Computed values

When a free-standing (111) slab of cubic (Fm-3m) ZrO2 with 4 cation layers (uncovered surfaces, symmetry kept fixed) is calculated with r2SCAN+rVV10 (remark: not checked against measurements; keeps its phase only while its symmetry is held), the layer-averaged cation Bader charge (cation layer 1 from the surface, mean of top and bottom) is 2.69 e and the layer-averaged cation Bader charge (cation layer 2 from the surface, mean of top and bottom) is 2.72 e.
When a free-standing (111) film of 5 cation layers cut from polar orthorhombic (Pca21) HfO2 (polar axis c, at -1.5% biaxial strain, with 1 × (OH⁻ added on the positive face and H⁺ added on the negative face) per 44 Å² cell) is calculated with r2SCAN+rVV10 (remark: not checked against measurements), the mean QTAIM charge of the cations in cation plane 1 from the surface at the positive end of the polarization is 2.64 e, the mean QTAIM charge of the cations in cation plane 2 from the surface at the positive end of the polarization is 2.66 e, the mean QTAIM charge of the cations in cation plane 3 from the surface at the positive end of the polarization is 2.66 e, the mean QTAIM charge of the cations in cation plane 4 from the surface at the positive end of the polarization is 2.66 e and the mean QTAIM charge of the cations in cation plane 5 from the surface at the positive end of the polarization is 2.63 e.
When a slab model of the orthorhombic Pca21 Hf0.5Zr0.5O2 (101) surface (free-standing, 8 cation layers) (polar c axis, alternating Hf and Zr planes, under +1.5% biaxial strain, clean surfaces) is calculated with r2SCAN+rVV10 (remark: not checked against measurements; it may have no barrier to the lower form; only metastable), the mean QTAIM charge of the cations in cation plane 1 from the surface at the positive end of the polarization is 2.57 e, the mean QTAIM charge of the cations in cation plane 2 from the surface at the positive end of the polarization is 2.65 e, the mean QTAIM charge of the cations in cation plane 3 from the surface at the positive end of the polarization is 2.66 e, the mean QTAIM charge of the cations in cation plane 4 from the surface at the positive end of the polarization is 2.67 e, the mean QTAIM charge of the cations in cation plane 5 from the surface at the positive end of the polarization is 2.67 e and the mean QTAIM charge of the cations in cation plane 6 from the surface at the positive end of the polarization is 2.68 e.